DFT results

With r²SCAN shifted to the HSE06 gap, we obtain for Ra2LuNpO6 [Fm-3m, cubic] an E_onset (direct absorption, α = 10/μm) of 5.34 eV, a direct-transition absorption coefficient α(589 nm) of 0.00 per μm and a theoretical maximum power conversion efficiency of a 0.5 μm thick solar cell from direct absorption of 1.1 %.
With r²SCAN shifted to the HSE06 gap, we obtain for double perovskite Rb2NaInF6 an E_onset (direct absorption, α = 10/μm) of 8.40 eV, a direct-transition absorption coefficient α(589 nm) of 0.00 per μm and a theoretical maximum power conversion efficiency of a 0.5 μm thick solar cell from direct absorption of 0.0 %.
With r²SCAN shifted to the HSE06 gap, we obtain for Rb4BaU3O12 [Im-3m, cubic] an E_onset (direct absorption, α = 10/μm) of 4.21 eV, a direct-transition absorption coefficient α(589 nm) of 0.00 per μm and a theoretical maximum power conversion efficiency of a 0.5 μm thick solar cell from direct absorption of 0.0 %.
Calculations on Na6PbI8 [Fm-3m, cubic] with r²SCAN+rVV10 shifted to the HSE06 gap yield an E_onset (direct absorption, α = 10/μm) of 4.27 eV, a direct-transition absorption coefficient α(589 nm) of 0.00 per μm and a theoretical maximum power conversion efficiency of a 0.5 μm thick solar cell from direct absorption of 0.0 %.
Calculations on ordered Rb0.75K0.25F [Pm-3m, cubic] with r²SCAN shifted to the HSE06 gap yield an E_onset (direct absorption, α = 10/μm) of 8.72 eV, a direct-transition absorption coefficient α(589 nm) of 0.00 per μm and a theoretical maximum power conversion efficiency of a 0.5 μm thick solar cell from direct absorption of 0.0 %.
With r²SCAN+rVV10 shifted to the HSE06 gap, we obtain for Cs2CeCl6 (cesium hexachlorocerate(IV)) [Fm-3m, cubic] an E_onset (direct absorption, α = 10/μm) of 3.60 eV, a direct-transition absorption coefficient α(589 nm) of 0.00 per μm and a theoretical maximum power conversion efficiency of a 0.5 μm thick solar cell from direct absorption of 1.1 %.
Calculations on LiIn3Cl6 [Fm-3m, cubic] with r²SCAN+rVV10 shifted to the HSE06 gap yield an E_onset (direct absorption, α = 10/μm) of 4.78 eV, a direct-transition absorption coefficient α(589 nm) of 0.00 per μm and a theoretical maximum power conversion efficiency of a 0.5 μm thick solar cell from direct absorption of 0.0 %.
Calculations on garnet-type Na3Sc2V3O12 with r²SCAN shifted to the HSE06 gap yield an E_onset (direct absorption, α = 10/μm) of 5.07 eV, a direct-transition absorption coefficient α(589 nm) of 0.00 per μm and a theoretical maximum power conversion efficiency of a 0.5 μm thick solar cell from direct absorption of 0.0 %.
Calculations on Zr2At3Br3 [P-62m, hexagonal] with r²SCAN+rVV10 shifted to the HSE06 gap yield an E_onset (direct absorption, α = 10/μm) of 1.36 eV and a theoretical maximum power conversion efficiency of a 0.5 μm thick solar cell from direct absorption of 18.2 %.
Calculations on CaMoO3 [P-1] with r²SCAN+U shifted to the HSE06 gap yield an E_onset (direct absorption, α = 10/μm) of 1.70 eV and a theoretical maximum power conversion efficiency of a 0.5 μm thick solar cell from direct absorption of 29.2 %.
With r²SCAN+rVV10 shifted to the HSE06 gap, we obtain for Fr2NaHoBr6 [Fm-3m, cubic] an E_onset (direct absorption, α = 10/μm) of 5.90 eV, a direct-transition absorption coefficient α(589 nm) of 0.00 per μm and a theoretical maximum power conversion efficiency of a 0.5 μm thick solar cell from direct absorption of 0.0 %.
With r²SCAN+U shifted to the HSE06 gap, we obtain for Rb2MnVF6 [Fm-3m] an E_onset (direct absorption, α = 10/μm) of 4.60 eV, a direct-transition absorption coefficient α(589 nm) of 0.00 per μm and a theoretical maximum power conversion efficiency of a 0.5 μm thick solar cell from direct absorption of 0.0 %.
With r²SCAN+rVV10 shifted to the HSE06 gap, we obtain for GeF4 (germanium(IV) fluoride) [I-43m, cubic] an E_onset (direct absorption, α = 10/μm) of 8.43 eV, a direct-transition absorption coefficient α(589 nm) of 0.00 per μm and a theoretical maximum power conversion efficiency of a 0.5 μm thick solar cell from direct absorption of 0.0 %.
Calculations on C3H3LiMnO6 [P213] with r²SCAN+U+rVV10 shifted to the HSE06 gap yield an E_onset (direct absorption, α = 10/μm) of 6.66 eV, a direct-transition absorption coefficient α(589 nm) of 0.00 per μm and a theoretical maximum power conversion efficiency of a 0.5 μm thick solar cell from direct absorption of 0.0 %.
With r²SCAN+U shifted to the HSE06 gap, we obtain for Cu3Co3Te2O12 [I213, cubic] an E_onset (direct absorption, α = 10/μm) of 2.87 eV, a direct-transition absorption coefficient α(589 nm) of 0.00 per μm and a theoretical maximum power conversion efficiency of a 0.5 μm thick solar cell from direct absorption of 5.6 %.
Calculations on K2B6H6 (potassium hexahydro-closo-hexaborate) [Fm-3m, cubic] with r²SCAN shifted to the HSE06 gap yield an E_onset (direct absorption, α = 10/μm) of 6.07 eV, a direct-transition absorption coefficient α(589 nm) of 0.00 per μm and a theoretical maximum power conversion efficiency of a 0.5 μm thick solar cell from direct absorption of 0.0 %.
With r²SCAN+U shifted to the HSE06 gap, we obtain for ZnMnIn2F6 [Fm-3m, cubic] an E_onset (direct absorption, α = 10/μm) of 4.15 eV, a direct-transition absorption coefficient α(589 nm) of 0.00 per μm and a theoretical maximum power conversion efficiency of a 0.5 μm thick solar cell from direct absorption of 0.0 %.
With r²SCAN+rVV10 shifted to the HSE06 gap, we obtain for Rb2PoCl6 [Fm-3m, cubic] an E_onset (direct absorption, α = 10/μm) of 4.29 eV, a direct-transition absorption coefficient α(589 nm) of 0.00 per μm and a theoretical maximum power conversion efficiency of a 0.5 μm thick solar cell from direct absorption of 0.0 %.
With r²SCAN shifted to the HSE06 gap, we obtain for Fr2AgIrF6 [Fm-3m, cubic] an E_onset (direct absorption, α = 10/μm) of 5.60 eV, a direct-transition absorption coefficient α(589 nm) of 0.00 per μm and a theoretical maximum power conversion efficiency of a 0.5 μm thick solar cell from direct absorption of 0.0 %.
With r²SCAN shifted to the HSE06 gap, we obtain for Rb2KCuF6 [Fm-3m] an E_onset (direct absorption, α = 10/μm) of 4.41 eV, a direct-transition absorption coefficient α(589 nm) of 0.00 per μm and a theoretical maximum power conversion efficiency of a 0.5 μm thick solar cell from direct absorption of 0.0 %.
With r²SCAN shifted to the HSE06 gap, we obtain for K2ScPuO6 [Fm-3m, cubic] an E_onset (direct absorption, α = 10/μm) of 2.98 eV, a direct-transition absorption coefficient α(589 nm) of 0.00 per μm and a theoretical maximum power conversion efficiency of a 0.5 μm thick solar cell from direct absorption of 5.3 %.
With r²SCAN shifted to the HSE06 gap, we obtain for Fr2NaIrF6 [Fm-3m, cubic] an E_onset (direct absorption, α = 10/μm) of 8.51 eV, a direct-transition absorption coefficient α(589 nm) of 0.00 per μm and a theoretical maximum power conversion efficiency of a 0.5 μm thick solar cell from direct absorption of 0.0 %.
Calculations on Rb2GaWF6 [Fm-3m, cubic] with r²SCAN+U shifted to the HSE06 gap yield an E_onset (direct absorption, α = 10/μm) of 4.31 eV, a direct-transition absorption coefficient α(589 nm) of 0.00 per μm and a theoretical maximum power conversion efficiency of a 0.5 μm thick solar cell from direct absorption of 0.9 %.
With r²SCAN shifted to the HSE06 gap, we obtain for Pu2Cl2F3 [C2/m, monoclinic] an E_onset (direct absorption, α = 10/μm) of 1.97 eV and a theoretical maximum power conversion efficiency of a 0.5 μm thick solar cell from direct absorption of 23.6 %.